Computed values

compound & symmetry & method & result \\
\hline
Hf3Rh2Pd2 & No. 12 & DFT (r2SCAN) & resistivity times mean free path along worst axis 24.1 ×10⁻¹⁶ Ω m² \\
Ra2Cu3O4Br2 & No. 139 & r2SCAN+U & nearest neighbours (Cu–O) 1.93 Å; nearest neighbours (Ra–O) 2.85 Å; nearest neighbours (Ra–Br) 3.37 Å \\
MgRuP & No. 129 & DFT (r2SCAN) & volume 15.6 Å³/atom \\
Hf4RhZn & No. 123 & DFT (r2SCAN) & interband ε2 (0.5 eV) 54; interband ε2 (0.75 eV) 39; interband ε2 (1 eV) 29; interband ε2 (1.25 eV) 25; interband ε2 (1.5 eV) 20; interband ε2 (2 eV) 21 \\
Li2SrCu2As2 & No. 166 & DFT (r2SCAN) & highest NQR line (As) 12.2 MHz \\
Mg5FeRh6 & Immm & DFT (r2SCAN) & field gradient Vzz (Fe) -0.60 ×10²¹ V/m²; field gradient's asymmetry (Fe) 0.80 \\
Sc2CrHfS6 & No. 146 & r2SCAN shifted to the HSE06 gap & refractive index at long wavelengths 2.95; electronic permittivity 8.68; refractive index at 589 nm 2.55; birefringence at long wavelengths 0.273; birefringence at 589 nm 0.526; onset of direct absorption at 1 per μm 1.56 eV \\
AgPdTe4 & No. 10 & r2SCAN+rVV10 & mean Bader basin volume (Ag) 19.9 Å³; mean Bader basin volume (Pd) 18.5 Å³; mean Bader basin volume (Te) 28.7 Å³ \\
EuZnGe & P63/mmc & DFT (r2SCAN) & resistivity times mean free path along worst axis 53.2 ×10⁻¹⁶ Ω m²; spin polarisation of current 66 % \\
Ca3Ir4Ge13 & Pm-3n & DFT (r2SCAN) & formation energy -0.42 eV/atom \\
Hf2Zr3TaN6 & No. 12 & DFT (r2SCAN) & unscreened plasma energy of free electrons 7.66 eV; least unscreened plasma energy over polarisations 7.16 eV; lowest plasmon 3.58 eV; width of clear window above plasmon 0.00 eV; plasmonic quality −ε1/ε2 at 633 nm 5.1; sunlight absorbed by an opaque piece 12 % \\
Cu2HfTe2S & No. 12 & DFT (r2SCAN) & volume 23.8 Å³/atom \\
B2 ScCd & - & DFT (r2SCAN) & bulk modulus 74 GPa \\
GeAs3 & No. 166 & r2SCAN+rVV10 & unscreened plasma energy of free electrons 4.58 eV; least unscreened plasma energy over polarisations 4.43 eV; lowest plasmon 18.46 eV; sunlight absorbed by an opaque piece 49 %; daylight through a 10 nm film 23 %; width of hyperbolic range 0.00 eV \\
NaSbH2Cl8 & No. 12 & r2SCAN+rVV10 & distance to the next valence band 0.04 eV \\
NiSeCl & Pmmn & r2SCAN+rVV10 & elastic constant (C44) 18.4 GPa; elastic constant (C55) 14.8 GPa; elastic constant (C66) 32.3 GPa \\
Ti6Rh7Al16 & No. 225 & DFT (r2SCAN) & hydrostatic bulk modulus 153 GPa \\
Zr3Zn5 & No. 63 & DFT (r2SCAN) & reflectance (450 nm) 47 %; reflectance (550 nm) 47 %; reflectance (633 nm) 54 %; reflectance (650 nm) 56 % \\
Nb3B2 & No. 127 & DFT (r2SCAN) & volume 12.7 Å³/atom \\
Ba3PtGa2 & No. 15 & DFT (r2SCAN) & electrons per atom (filled shells, Ba 5p) 6.0; band centre from the Fermi level (filled shells, Ba 5p) -14.18 eV; electrons per atom (filled shells, Pt 5d) 9.3; band centre from the Fermi level (filled shells, Pt 5d) -3.00 eV; electrons per atom (filled shells, Ga 4s) 1.4; band centre from the Fermi level (filled shells, Ga 4s) -6.07 eV \\
TiIrS4 & No. 10 & r2SCAN+rVV10 & shear modulus 27.1 GPa; Young's modulus 68.5 GPa; Poisson ratio 0.26; density 5.60 g/cm³; hydrostatic bulk modulus 37.8 GPa; universal anisotropy index 3.3 \\
MnNi14As & No. 123 & DFT (r2SCAN) & electrons per atom (filled shells, Mn 3d) 5.7; band centre from the Fermi level (filled shells, Mn 3d) -2.76 eV; electrons per atom (filled shells, Ni 3d) 8.8; band centre from the Fermi level (filled shells, Ni 3d) -2.30 eV; electrons per atom (filled shells, As 4s) 1.7; band centre from the Fermi level (filled shells, As 4s) -12.74 eV \\
Li7NbN4 & P42/nmc & DFT (r2SCAN) & energy above hull 19 meV/atom; cohesive energy 3.93 eV/atom; density 2.77 g/cm³ \\
Zr2TiNi2Pd2As4 & No. 6 & DFT (r2SCAN) & shear modulus 63.3 GPa; Young's modulus 165 GPa; Poisson ratio 0.30; density 7.85 g/cm³; hydrostatic bulk modulus 140 GPa; universal anisotropy index 0.20 \\